[r²SCAN] L10 CoNi, (001) slab: surface energy = 2.7 J/m2